DFT results

| Formula | Symmetry | System | Method | Result | observed |
|---|---|---|---|---|---|
| Hg3Ga6S11 | P1 | - | DFT (r2SCAN) | volume 23 Å³/atom | - |
| Na4NiO4 | P-1 | - | DFT (r2SCAN) | maximum local moment m_max 1.99 μ_B; magnetization 0.39 T | - |
| EuMgPt | Pnma | - | DFT (r2SCAN) | theoretical E_g 0.0 eV | - |
| Ni9O10 | C2/m | - | r²SCAN+U | density 6.36 g/cm³; density of states at the Fermi energy 0.158 per eV per atom | - |
| Ge2Ir2K | P4/mmm | - | DFT (r2SCAN) | volume 20 Å³/atom | - |
| Cu2F6K | Ima2 | - | r²SCAN+rVV10 | ΔH_f -2.1 eV atom⁻¹ | - |
| Ga3La2Sc | P6_3/mmc | - | DFT (r2SCAN) | ΔH_f -0.7 eV atom⁻¹ | - |
| Li2BaMgAs2 | C2/m | no spin | DFT-PBE | ΔH_f -0.9 eV atom⁻¹ | - |
| CeMn2Ge2N | P4/mmm | - | the learned potential PET-OMATPES, at its own relaxed structure and not DFT's | volume from machine-learning force field relaxation without DFT refinement 15.82 Å³/atom; formation energy ΔE_f predicted by a machine-learned interatomic potential (MLIP) for its own relaxed structure -0.706 eV atom⁻¹; ML-predicted energy above hull at the ML-relaxed geometry 48 meV atom⁻¹ | - |
| mercury(I) tungstate | C2/c | - | DFT (r2SCAN) | ΔH_f -1.5 eV atom⁻¹ | Hg2WO4 (phase not stated): formation enthalpy -958 kJ/mol (298 K) |
| LuYRh4B4 | F222 | - | DFT (r2SCAN) | net magnetic moment μ 0.0 μB/atom | - |
| NaSbSr | Pnma | - | DFT (r2SCAN) | net magnetic moment μ 0.0 μB/atom | - |
| Be2(BO3)F | R32 | - | diffusion Monte Carlo on cohesion (with LDA's fixed nodes) | diffusion Monte Carlo cohesive energy 6.23 eV atom⁻¹ | - |
| As2Cs3Li3 | R-3m | start: r²SCAN | GW (G0W0 from r²SCAN) | theoretical E_g 2.2 eV | - |
| AcKTe2 | Fm-3m | - | r²SCAN+rVV10 | net magnetic moment μ 0.0 μB/atom | - |
| GaF3 | R-3c | - | r²SCAN+U | net magnetic moment μ 0.0 μB/atom | - |